First-principles data

## Cd5OS4 (space group #82)
HSE06 hybrid DFT results
calculated energy band gap: 1.75 eV

## Ta16SiC8As7 (space group #187)
r2SCAN meta-GGA results
calculated energy band gap: 0.00 eV

## anorpiment (diarsenic trisulfide)
HSE06 hybrid DFT results
calculated energy band gap: 2.63 eV
expt.: As2S3 (monoclinic, P21/c): band gap = 2.5 eV

## BaSrPrNbO6 (space group P-1)
HSE06 hybrid DFT results
remark: 4f levels left out
calculated energy band gap: 4.68 eV